Computed values

At the r²SCAN+rVV10 level, Al1 Se3 Y1 (Pm, No. 6) shows an electron density of states mass of 0.69 m_e, an effective density of conduction states at 300 K of 1.4e+19 per cm³, a distance to the next conduction band of 0.89 eV, a hole mass of 0.95 m_e, a hole density of states mass of 2.8 m_e and an effective density of valence states at 300 K of 1.2e+20 per cm³.
At the DFT-r2SCAN level, F1 Nb1 O4 Zr1 (P222₁, No. 17) shows an electron density of states mass of 3.9 m_e, an effective density of conduction states at 300 K of 1.9e+20 per cm³, a distance to the next conduction band of 0.07 eV, a hole mass of 2.1 m_e, a hole density of states mass of 2.8 m_e and an effective density of valence states at 300 K of 1.2e+20 per cm³.
According to r²SCAN+U, Li4 Ni1 O6 Ta1 (C2, No. 5) has an electron density of states mass of 4.4 m_e, an effective density of conduction states at 300 K of 2.3e+20 per cm³, a distance to the next conduction band of its spin of 1.53 eV, a hole mass of 2.9 m_e, a hole density of states mass of 3.5 m_e and an effective density of valence states at 300 K of 1.7e+20 per cm³.
According to DFT-r2SCAN, YRhO3 (Cmcm) has an electron density of states mass of 4.7 m_e, an effective density of conduction states at 300 K of 2.5e+20 per cm³, a distance to the next conduction band of 0.00 eV, a hole mass of 2.6 m_e, a hole density of states mass of 4.5 m_e and an effective density of valence states at 300 K of 2.4e+20 per cm³.
At the DFT-r2SCAN level, chalcopyrite AgAlSe2 (I-42d) shows an electron density of states mass of 0.17 m_e, an effective density of conduction states at 300 K of 1.7e+18 per cm³, a distance to the next conduction band of 1.04 eV, a hole mass of 1.3 m_e, a hole density of states mass of 1.7 m_e and an effective density of valence states at 300 K of 5.5e+19 per cm³.
At the r²SCAN+rVV10 level, K2 Ni1 Se2 (Immm, No. 71) shows an electron density of states mass of 3.3 m_e, an effective density of conduction states at 300 K of 1.5e+20 per cm³, a distance to the next conduction band of 2.48 eV, a hole mass of 2.8 m_e, a hole density of states mass of 5.6 m_e and an effective density of valence states at 300 K of 3.3e+20 per cm³.
According to r²SCAN+U, Ge1 Ni1 O4 Zn1 (P4₁22, No. 91) has an electron density of states mass of 0.30 m_e, an effective density of conduction states at 300 K of 4.1e+18 per cm³, a distance to the next conduction band of its spin of 1.39 eV, a hole mass of 4.7 m_e, a hole density of states mass of 7.7 m_e and an effective density of valence states at 300 K of 5.4e+20 per cm³.
At the r²SCAN+rVV10 level, C8H4F3NO3 (Pnma) shows an electron density of states mass of 3.8 m_e, an effective density of conduction states at 300 K of 1.9e+20 per cm³, a distance to the next conduction band of 0.00 eV, a hole mass of 9.7 m_e, a hole density of states mass of 9.1 m_e and an effective density of valence states at 300 K of 6.8e+20 per cm³.
According to DFT-r2SCAN, Al2 Ca1 O6 Si1 (P2/c, No. 13) has an electron density of states mass of 0.46 m_e, an effective density of conduction states at 300 K of 7.7e+18 per cm³, a distance to the next conduction band of 1.40 eV, a hole mass of 4.7 m_e, a hole density of states mass of 9.6 m_e and an effective density of valence states at 300 K of 7.5e+20 per cm³.
According to r²SCAN+U, weberite-type Ba₂U₂O₇ has an electron density of states mass of 3.2 m_e, an effective density of conduction states at 300 K of 1.4e+20 per cm³, a distance to the next conduction band of its spin of 0.13 eV, a distance to the conduction bottom of the other spin of 0.16 eV, a hole density of states mass of 19 m_e and an effective density of valence states at 300 K of 2.1e+21 per cm³.
According to r²SCAN+U+rVV10, Cl9 Cs3 W2 (P6₃/mmc, No. 194) has an electron density of states mass of 7.8 m_e, an effective density of conduction states at 300 K of 5.5e+20 per cm³, a distance to the next conduction band of its spin of 0.00 eV, a hole mass of 5.6 m_e, a hole density of states mass of 7.7 m_e and an effective density of valence states at 300 K of 5.4e+20 per cm³.
According to DFT-r2SCAN, Ba2Si3O8 (P21/c) has an electron density of states mass of 0.48 m_e, an effective density of conduction states at 300 K of 8.3e+18 per cm³, a distance to the next conduction band of 0.82 eV, a hole mass of 49 m_e, a hole density of states mass of 14 m_e and an effective density of valence states at 300 K of 1.3e+21 per cm³.
According to r²SCAN+rVV10, Cs2La2HfS6 (C2/m) has an electron density of states mass of 0.92 m_e, an effective density of conduction states at 300 K of 2.2e+19 per cm³, a distance to the next conduction band of 0.25 eV, a hole mass of 2.3 m_e, a hole density of states mass of 4.6 m_e and an effective density of valence states at 300 K of 2.5e+20 per cm³.
At the r²SCAN+rVV10 level, Cs2 I8 Sr3 (C2/m, No. 12) shows an electron density of states mass of 0.41 m_e, an effective density of conduction states at 300 K of 6.7e+18 per cm³, a distance to the next conduction band of 0.26 eV, a hole mass of 8.9 m_e, a hole density of states mass of 8.5 m_e and an effective density of valence states at 300 K of 6.2e+20 per cm³.
At the r²SCAN+rVV10 level, Ag1 O8 Re2 Tl1 (C2/m, No. 12) shows an electron density of states mass of 10 m_e, an effective density of conduction states at 300 K of 8.1e+20 per cm³, a distance to the next conduction band of 0.17 eV, a hole mass of 16 m_e, a hole density of states mass of 23 m_e and an effective density of valence states at 300 K of 2.7e+21 per cm³.
According to DFT-r2SCAN, Ba1 F6 Pb1 (R-3, No. 148) has an electron density of states mass of 0.82 m_e, an effective density of conduction states at 300 K of 1.9e+19 per cm³, a hole mass of 9.8 m_e, a hole density of states mass of 31 m_e, an effective density of valence states at 300 K of 4.2e+21 per cm³ and a distance to the next valence band of 0.00 eV.
At the r²SCAN+rVV10 level, Ag1 Ca1 Cl6 Pu1 (P-31c, No. 163) shows an electron density of states mass of 18 m_e, an effective density of conduction states at 300 K of 1.9e+21 per cm³, a distance to the next conduction band of its spin of 0.00 eV, a distance to the conduction bottom of the other spin of 1.61 eV, a hole density of states mass of 26 m_e and an effective density of valence states at 300 K of 3.4e+21 per cm³.
At the DFT-r2SCAN level, SrAg2F11 (I4/mcm) shows an electron density of states mass of 2.8 m_e, an effective density of conduction states at 300 K of 1.2e+20 per cm³, a distance to the next conduction band of its spin of 0.00 eV, a hole mass of 1.7 m_e, a hole density of states mass of 11 m_e and an effective density of valence states at 300 K of 8.8e+20 per cm³.
According to r²SCAN+rVV10, La1 Te3 Y1 (Cmcm, No. 63) has an electron density of states mass of 0.62 m_e, an effective density of conduction states at 300 K of 1.2e+19 per cm³, a distance to the next conduction band of 0.46 eV, a hole mass of 0.46 m_e, a hole density of states mass of 0.53 m_e and an effective density of valence states at 300 K of 9.8e+18 per cm³.
According to r²SCAN+rVV10, Cl1 Fr1 O2 Se1 (P2₁/m, No. 11) has an electron density of states mass of 1.9 m_e, an effective density of conduction states at 300 K of 6.5e+19 per cm³, a distance to the next conduction band of 0.02 eV, a hole mass of 1.2 m_e, a hole density of states mass of 5.1 m_e and an effective density of valence states at 300 K of 2.9e+20 per cm³.
According to DFT-r2SCAN, Ba8 Hf1 O24 Ti7 (I4mm, No. 107) has an electron density of states mass of 1.7 m_e, an effective density of conduction states at 300 K of 5.4e+19 per cm³, a distance to the next conduction band of 0.31 eV, a hole mass of 1.7 m_e, a hole density of states mass of 3.3 m_e and an effective density of valence states at 300 K of 1.5e+20 per cm³.
According to r²SCAN+U, Ag1 F6 Ni1 (P2₁/c, No. 14) has an electron density of states mass of 8.1 m_e, an effective density of conduction states at 300 K of 5.7e+20 per cm³, a distance to the next conduction band of its spin of 0.01 eV, a hole mass of 1.3 m_e, a hole density of states mass of 1.8 m_e and an effective density of valence states at 300 K of 6.1e+19 per cm³.
At the r²SCAN+U level, Ba1 F7 Ni1 Zn1 (P2₁/c, No. 14) shows an electron density of states mass of 8.0 m_e, an effective density of conduction states at 300 K of 5.7e+20 per cm³, a distance to the next conduction band of its spin of 0.00 eV, a distance to the conduction bottom of the other spin of 1.58 eV, a hole mass of 6.1 m_e and a hole density of states mass of 5.8 m_e.
According to r²SCAN+rVV10, Cl6 Rb1 Sc1 Sr1 (P-31c, No. 163) has an electron density of states mass of 31 m_e, an effective density of conduction states at 300 K of 4.4e+21 per cm³, a distance to the next conduction band of 0.00 eV, a hole mass of 16 m_e, a hole density of states mass of 26 m_e and an effective density of valence states at 300 K of 3.4e+21 per cm³.
According to r²SCAN+rVV10, C₂₀H₁₁ClN₂O₂ (P-1, No. 2) has an electron density of states mass of 4.0 m_e, an effective density of conduction states at 300 K of 2e+20 per cm³, a distance to the next conduction band of 0.00 eV, a hole mass of 4.6 m_e, a hole density of states mass of 4.4 m_e and an effective density of valence states at 300 K of 2.3e+20 per cm³.
According to DFT-r2SCAN, double perovskite Sr₂CdTeO₆ has an electron density of states mass of 0.42 m_e, an effective density of conduction states at 300 K of 6.7e+18 per cm³, a distance to the next conduction band of 2.30 eV, a hole mass of 4.0 m_e, a hole density of states mass of 5.8 m_e and an effective density of valence states at 300 K of 3.5e+20 per cm³.
At the r²SCAN+rVV10 level, Cd1 Fr1 Gd1 Te3 (Cmcm, No. 63) shows an electron density of states mass of 24 m_e, an effective density of conduction states at 300 K of 3e+21 per cm³, a distance to the next conduction band of its spin of 0.00 eV, a hole mass of 0.57 m_e, a hole density of states mass of 0.87 m_e and an effective density of valence states at 300 K of 2e+19 per cm³.
According to DFT-r2SCAN, F3 In1 (Cmcm, No. 63) has an electron density of states mass of 0.53 m_e, an effective density of conduction states at 300 K of 9.6e+18 per cm³, a distance to the next conduction band of 2.17 eV, a hole mass of 3.4 m_e, a hole density of states mass of 9.1 m_e and an effective density of valence states at 300 K of 6.8e+20 per cm³.
At the r²SCAN+U+rVV10 level, Cl8 Co2 Sb1 Tl1 (C2/m, No. 12) shows an electron density of states mass of 11 m_e, an effective density of conduction states at 300 K of 9.3e+20 per cm³, a distance to the next conduction band of its spin of 0.25 eV, a hole mass of 5.1 m_e, a hole density of states mass of 9.2 m_e and an effective density of valence states at 300 K of 7e+20 per cm³.
According to r²SCAN+rVV10, Ac2 K3 S6 Y1 (C2/m, No. 12) has an electron density of states mass of 1.2 m_e, an effective density of conduction states at 300 K of 3.2e+19 per cm³, a distance to the next conduction band of 0.33 eV, a hole mass of 2.0 m_e, a hole density of states mass of 3.1 m_e and an effective density of valence states at 300 K of 1.4e+20 per cm³.
According to DFT-r2SCAN, Cs4 Mo3 O20 U3 (P1, No. 1) has an electron density of states mass of 27 m_e, an effective density of conduction states at 300 K of 3.5e+21 per cm³, a distance to the next conduction band of 0.01 eV, a hole mass of 11 m_e, a hole density of states mass of 8.5 m_e and an effective density of valence states at 300 K of 6.3e+20 per cm³.
At the DFT-r2SCAN level, Ga2Se2S (Cc) shows an electron density of states mass of 0.22 m_e, an effective density of conduction states at 300 K of 2.6e+18 per cm³, a distance to the next conduction band of 0.49 eV, a hole mass of 1.0 m_e, a hole density of states mass of 2.2 m_e and an effective density of valence states at 300 K of 7.9e+19 per cm³.